In experiments on bulk TiO2 (rutile, P42/mnm), the smallest direct gap is 3.2 eV. optB86b-vdW gives a (100)-oriented surface of rutile TiO$_2$ (space group P4$_2$/mnm, tetragonal) (6.9 Å film) a calculated smallest direct gap of 2.147 eV. DFT-r2SCAN predicts that ordered Cd$_{0.75}$Hg$_{0.25}$Se (space group Pc, monoclinic) has a formation energy of -0.62 eV per atom. DFT-PBE predicts that a (100)-oriented surface of alpha-MgH$_2$ (space group P4$_2$/mnm, tetragonal) (9.0 Å film) has an ionization potential of 6.10 eV. DFT-PBEsol gives a (100)-oriented surface of Ca$_6$AuMg (space group C2/m, monoclinic) (11.8 Å film) (remark: doubtful: it includes the strain energy of another functional's geometry) a surface energy of 0.44 J/m². PBE+D3(BJ) gives a tin substitutional on antimony (SnSb) (site 3 of 4) in Al$_3$AsSb$_2$ (space group P3m1, trigonal) (1 in 12) (remark: doubtful: it includes the strain energy of another functional's geometry) a substitution energy of 1.02 eV. PBE+rVV10L predicts that Hf$_2$TiCN$_2$ (space group Imm2, orthorhombic) has a density of states within about 0.2 eV of the Fermi level of 0.323 states/eV per atom. DFT (LDA) predicts that a free-standing 2D crystal of ordered PtS$_{0.5}$Te$_{0.5}$ (space group R3m, rhombohedral) (1 layer) (remark: doubtful) has a work function of 4.79 eV. EAM (force field) predicts that a (11-20)-oriented surface of L11 CuNi (5.0 Å film) has a surface energy of 2.81 J/m².